| Formula | Symmetry | System | Method | Result |
|---|---|---|---|---|
| gamma-In2S3 | P-3m1 | - | DFT-r2SCAN | electron-phonon coupling λ with 0.1 electrons per atom in r2SCAN 0.30; logarithmic mean energy of the phonons that couple with 0.1 electrons per atom in r2SCAN 17.7 meV; superconducting temperature by anisotropic theory with 0.1 electrons per atom in r2SCAN 0.0 K; superconducting temperature with 0.1 electrons per atom in r2SCAN 0.0 K |
| W5N6 | P63/mcm | (10-13) surface | DFT-r2SCAN | work function 4.34 eV |
| (0 1 0)-oriented Nb3InO9 surface | Pc, No. 7 | - | r2SCAN+rVV10 | ionization energy 7.30 eV |
| ScTi3N4 | R-3m | spin-orbit: if heavy | isotropic Eliashberg theory in r2SCAN | superconducting temperature by isotropic Eliashberg theory 6.0 K |
| TiHf3Sr4O12 | P-1, No. 2 | - | DFT-r2SCAN | net magnetic moment 0.00 μB/atom |
| Al2GaP3 | Cc, No. 9 | - | r2SCAN+rVV10 | net magnetic moment 0.00 μB/atom |
| Ga2AgNaO4 | I-4, No. 82 | - | DFT-HSE06 | calculated band gap 2.46 eV |
| AlHf3N | Cmcm, No. 63 | - | DFT-r2SCAN | formation energy -1.07 eV/atom |